[MACE-MPA-0+D3(BJ) (machine-learned potential)] RbTe (Pbam): atomic volume = 39.4 Å³/atom
[GGA-PBEsol] triclinic Pt4PdCo7 (P-1): density of electronic states g(E) within roughly 0.4 eV on either side of the Fermi level = 1.137 states/eV per atom, spin polarisation near the Fermi level = -56.00 %, maximum site-projected spin moment = 1.785 μ_B
[r2SCAN+D3(BJ)] 1T-ZrTe2 (P-3m1): bulk elastic modulus = 27 GPa
[SevenNet-0 (machine-learned potential)] orthorhombic MnRhPtNi (Pmmm): bulk elastic modulus = 148 GPa
[LDA] orthorhombic InAlN2 (Pmc2_1) (remark: doubtful: it includes the strain energy of another functional's geometry): formation energy = -0.93 eV/atom
[TASK] trigonal HfZr2SSe5 (P3m1): harmonic mean of the directional hole effective masses = 0.330 m_e
[MACE-MPA-0 (machine-learned potential)] Hf2ZrTi3Ge2Si (Amm2): bulk elastic modulus = 150 GPa
[GGA-PBEsol] orthorhombic Sc2IrAgAl4 (Amm2), (010) biaxial strain, ε = -0.5%: density of electronic states g(E) within roughly 0.2 eV on either side of the Fermi level = 0.454 states/eV per atom, E_strain = 0.548 meV atom⁻¹, avg. in-plane stress (+ = tension) = -0.908 GPa